Calculated properties

Within PET-OMat-S (machine-learned potential), NiAg (#187) is found to have a lowest optical phonon frequency at Γ (imaginary shown as negative) of 96.30 cm⁻¹.
Sn2HfTiO6 (#38) was studied in MACE-MPA-0 (machine-learned potential), where its lowest optical phonon frequency at Γ (imaginary shown as negative) equals -71.62 cm⁻¹.
MgAl3 (#65) (+1.5% biaxial strain in the (001) plane) was studied in MEAM (force field), where its lowest optical phonon frequency at Γ (imaginary shown as negative) equals 126.2 cm⁻¹.
Within DFT-PBE, hcp Cu is found to have a lowest optical phonon frequency at Γ (imaginary shown as negative) of 104.7 cm⁻¹.
Within DFT-PBE, merenskyite (PdTe2) (+3.6% biaxial strain in the (0001) plane) is found to have a lowest optical phonon frequency at Γ (imaginary shown as negative) of 61.76 cm⁻¹.
PbRuO3S (#38) was studied in SevenNet-l3i5 (machine-learned potential), where its lowest optical phonon frequency at Γ (imaginary shown as negative) equals -31.44 cm⁻¹.
Within rVV10, gray Se (+1% biaxial strain in the (0001) plane) is found to have a lowest optical phonon frequency at Γ (imaginary shown as negative) of 111.1 cm⁻¹.
PdCuNiSn (#31) was studied in MACE-MPA-0 (machine-learned potential), where its lowest optical phonon frequency at Γ (imaginary shown as negative) equals 80.33 cm⁻¹.
Ge3Si (#160) was studied in SevenNet-0 (machine-learned potential), where its lowest optical phonon frequency at Γ (imaginary shown as negative) equals 73.34 cm⁻¹.
Within PET-OMat-S (machine-learned potential), cubic perovskite CaSnO3 is found to have a lowest optical phonon frequency at Γ (imaginary shown as negative) of -137.5 cm⁻¹.
Ba2SnTiO6 (#123) (on the lattice of Pb2SnTiO6) was studied in DFT-PBEsol, where its lowest optical phonon frequency at Γ (imaginary shown as negative) equals -162.9 cm⁻¹, its average electronic part of the relative permittivity equals 5.456, its isotropically averaged refractive index n(λ → ∞) equals 2.336 and its Δn (ne − no) equals -0.036.
Within DFT-PBEsol, YGaN2 (#156) is found to have a lowest optical phonon frequency at Γ (imaginary shown as negative) of 36.29 cm⁻¹, an average electronic part of the relative permittivity of 7.104 and an isotropically averaged refractive index n(λ → ∞) of 2.665.
Within DFT-PBE, CdZn4S5 (I-4m2) is found to have a lowest optical phonon frequency at Γ (imaginary shown as negative) of 34.14 cm⁻¹.
Within DFT-PBEsol, dolomite-type BaB2TiO6 (+1% uniaxial strain along [0001]) is found to have a lowest optical phonon frequency at Γ (imaginary shown as negative) of 84.11 cm⁻¹, an average electronic part of the relative permittivity of 4.165, an isotropically averaged refractive index n(λ → ∞) of 2.041 and a Δn (ne − no) of -0.257.
Within MACE-MPA-0 (machine-learned potential), SrGaSnH (#156) is found to have a lowest optical phonon frequency at Γ (imaginary shown as negative) of 99.73 cm⁻¹.
GeSi5 (#119) was studied in DFT (LDA), where its lowest optical phonon frequency at Γ (imaginary shown as negative) equals 107.9 cm⁻¹.